First-principles data

Crystal & Space group & Case & Functional & Remark & Result \\
\hline
monoclinic Zr$_{2}$CoGe & P2$_{1}$/m, #11 & - & WC & - & density of states within about 0.2 eV of the Fermi energy 0.974 states/eV per atom \\
rhombohedral AgSnBi & R$\bar{3}$m, #166 & - & MACE-MPA-0 (machine-learned potential) & - & G$_{VRH}$ 7.55 GPa; polycrystalline Young's modulus (Hill) 20.79 GPa; elastic modulus C$_{11}$ 35.21 GPa; elastic modulus C$_{12}$ 26.09 GPa; elastic modulus C$_{13}$ 23.00 GPa; elastic modulus C$_{33}$ 40.17 GPa \\
tetragonal Tl$_{2}$CdGeSe$_{4}$ & I$\bar{4}$2m, #121 & $\mathrm{V_{Tl}}^{×}$ center, 32-atom supercell, referenced to the pure elements & rVV10 & doubtful: it includes the strain energy of another functional's geometry & E$_{form}$ 1.25 eV \\
monoclinic ordered Zr$_{0.75}$Ti$_{0.25}$Se$_{0.5}$Te$_{1.5}$ & P2/m, #10 & - & r2SCAN+D3(BJ) & - & mean interlayer distance 6.620 angstrom \\
TaW2 & I4/mmm & neutral Ta-on-W antisite, 27-atom cell & optB88-vdW & - & density of states within about 0.4 eV of the Fermi energy 0.500 states/eV per atom \\
tetragonal HfNb$_{2}$Mo$_{3}$ & P4/mmm, #123 & $\mathrm{Ta_{Nb}}$ center, substitution level 1/8 & DFT (PBEsol) & - & density of states within about 0.4 eV of the Fermi energy 1.007 states/eV per atom \\
monoclinic Pd$_{2}$Au$_{6}$Al & C2/m, #12 & - & DFT (PBEsol) & - & enthalpy of formation -0.24 eV per atom \\
trigonal MoAs (molybdenum monoarsenide) & P3m1, #156 & $\mathrm{As_{i}}^{×}$ center, As-rich environment, 36 atoms per supercell & DFT (PBEsol) & - & E$_{form}$ 5.37 eV \\
monoclinic InGa$_{2}$S$_{2}$Se & Cm, #8 & - & r2SCAN+D3(BJ) & - & effective mass of electrons 0.30 m_0 \\
monoclinic V$_{7}$W$_{2}$Mo$_{2}$ & C2/m, #12 & (001) surface plane, thickness t = 17.1 Å & optPBE-vdW & - & workfunction 4.30 eV \\
orthorhombic RbPS$_{3}$ & Immm, #71 & (110) surface plane, thickness t = 10.7 Å & DFT (r2SCAN) & - & surface energy per unit area 0.09 J/m^2 \\
orthorhombic Sr$_{2}$BeP$_{2}$ & Cmc2$_{1}$, #36 & (100) surface plane, thickness t = 5.9 Å & DFT (PBEsol) & - & computed smallest valence-to-conduction band gap at the same k-point 0.940 eV \\
tetragonal ZrPd$_{14}$In & P4/mmm, #123 & $\mathrm{V_{Pd}}^{×}$ center (site 5 of 5), 32-atom supercell, referenced to the pure elements & r2SCAN+SOC & doubtful: it includes the strain energy of another functional's geometry & E$_{form}$ 1.38 eV \\
tetragonal CsAuC$_{2}$ & P4/mmm, #123 & (110) surface plane, thickness t = 6.7 Å & hybrid DFT (HSE06) & - & surface energy per unit area 0.11 J/m^2 \\
orthorhombic In$_{3}$Se$_{2}$ & Fdd2, #43 & $\mathrm{Se_{In}}^{×}$ center (5-fold site), 30-atom host supercell & hybrid DFT (HSE06) & - & density of states within about 0.4 eV of the Fermi energy 0.198 states/eV per atom \\
tetragonal Nb$_{5}$W$_{3}$ & P4/mmm, #123 & (110) surface plane, thickness t = 9.1 Å & rev-vdW-DF2 & doubtful: it includes the strain energy of another functional's geometry & surface energy per unit area 2.78 J/m^2 \\
Sr4N2BrI & R-3m & P substituting for N, 1 in 8 & MS-PBEl & doubtful: it includes the strain energy of another functional's geometry & substitutional energy -0.90 eV \\
monoclinic GaSiP & Cm, #8 & - & BEEF-vdW & - & computed energy gap 1.22 eV \\
La3Rh2In3 & C2/m & (010) surface, 7.2 Å film & hybrid DFT (HSE06) & doubtful: it includes the strain energy of another functional's geometry & surface energy per unit area 1.14 J/m^2 \\
monoclinic HfV$_{3}$Co$_{4}$Si$_{4}$ & Pm, #6 & - & DFT (PBEsol) & - & density of states within about 0.4 eV of the Fermi energy 0.775 states/eV per atom; alloy formation enthalpy from the Pnma parent compounds HfCoSi and VCoSi 17.09 meV per atom \\
monoclinic CsMgAgSe$_{2}$ & C2/m, #12 & - & BLYP & - & computed width of the largest electronic gap close to E$_{F}$ 2.339 eV; computed HOMO-LUMO energy gap ΔE$_{HL}$ 2.339 eV \\
SrZn2As2 & - & (100) film, about 8 Å thick (on the ordered crystal's own axes), with P for the outermost As & DFT (PBEsol) & doubtful: the gap is so narrow that the bands may be crossed or inverted & computed energy gap 0.09 eV \\
monoclinic Bi$_{2}$STeI$_{2}$ & Pm, #6 & freestanding sheet, 2-layer stack & rVV10 & - & hole conductivity effective mass (directional harmonic mean) 1.002 m_0 \\
CuAu3Ag6 & C2 & - & GAM & doubtful: it includes the strain energy of another functional's geometry & enthalpy of formation 0.04 eV per atom \\
rhombohedral In$_{7}$As$_{3}$Sb$_{4}$ & R3m, #160 & $\mathrm{Sn_{Sb}}$ center (site 4 of 4), 8.33% Sn substitution & DFT (PBEsol) & doubtful & total spin magnetic moment of the cell 0.000 Bohr magnetons; largest atomic spin magnetic moment 0.000 Bohr magnetons \\
Zn2GeO4 & I41/amd & Bi substituting for Ge, 1 in 4 & DFT (r2SCAN) & doubtful & total spin magnetic moment of the cell 0.375 Bohr magnetons; largest atomic spin magnetic moment 0.065 Bohr magnetons \\
tetragonal Cd$_{4}$SnSe$_{5}$ & I4/mmm, #139 & - & DFT (PBEsol) & - & density of states within about 0.2 eV of the Fermi energy 0.173 states/eV per atom \\
rhombohedral Ga$_{4}$N$_{3}$P & R3m, #160 & (11$\bar{2}$0) surface plane, thickness t = 8.3 Å & DFT (r2SCAN) & - & ionization potential (IP) 5.00 eV \\
tetragonal PtCu$_{2}$ & I4$_{1}$/amd, #141 & (001) surface plane, thickness t = 11.1 Å & hybrid DFT (HSE06) & - & workfunction 5.27 eV \\
Ag$_{8}$Zn$_{2}$Ga & - & (001)-oriented film, ~12 Å thick, indexed on the ordered crystal's axes, outermost Ag replaced by Mg & hybrid DFT (HSE06) & - & computed energy gap 0.00 eV \\
orthorhombic TiTaVNbO$_{8}$ & Pmm2, #25 & - & MACE-MPA-0 (machine-learned potential) & - & highest Γ-point phonon frequency of the simulation cell 809.4 1/cm \\
triclinic Ti$_{7}$VC$_{2}$N$_{6}$ & P1, #1 & - & hybrid DFT (HSE06) & - & density of states within about 0.4 eV of the Fermi energy 0.321 states/eV per atom \\